First-principles data

| Formula | Case | Theory | Remark | Result |
|---|---|---|---|---|
| m-HfO2(001), bare and reconstructed, then with O replaced by 2 F at 0.9 per nm² | recoil ejection of HfF from the surface, one trajectory at a recoil energy of 23.85 eV, collective outward-normal kick to HfF including bridging ligands, 6 Hf-O and 1 F-Hf surface bonds, Hf 1.42 Å below the highest atom, 1.06 nm² cell, 0 K, departing species defined as the kicked atoms and any ligands hanging on them, excluding any that split off | r2SCAN molecular dynamics | - | height gained by the departing fragment at t = 100.01 fs 3.53 Å; height gained by the departing fragment at t = 122.41 fs 4.01 Å; height gained by the departing fragment at t = 149.62 fs 4.54 Å; height gained by the departing fragment at t = 179.3 fs 5.04 Å; height gained by the departing fragment at t = 211.15 fs 5.50 Å; height gained by the departing fragment at t = 259.93 fs 6.02 Å |
| F-for-OH exchanged (5.4 nm⁻²) reconstructed amorphous Al2O3 with OH | recoil ejection of AlF from the surface, 12.31 eV recoil of AlF as a whole along the outward surface normal, 2 Al-O and 2 Al-F bonds to the surface, Al 1.39 Å below the highest atom, 1.11 nm² cell, 0 K, single trajectory, departing fragment = kicked atoms plus any ligands still attached, minus any atoms that broke away | r2SCAN molecular dynamics | a learned potential made the glass | height gained by the departing fragment at t = 103.99 fs 3.51 Å; height gained by the departing fragment at t = 139.99 fs 4.02 Å |
| initially clean asymmetric-dimer Si(100)-p(2×2) with Cl added to a coverage of 8.5 × 10¹⁴ atoms/cm² | recoil ejection of Cl from the surface, kick along the outward normal to the Cl atom, which has 1 Cl-Si bond to the surface and is outermost, 1.18 nm² cell at 0 K, one trajectory after a recoil of 4.509 eV, the departing fragment being the kicked atoms with any ligands that hung on them, less any that have broken away | r2SCAN molecular dynamics | may be off, as the trajectory didn't conserve energy well | height gained by the departing fragment at t = 306.46 fs 3.50 Å |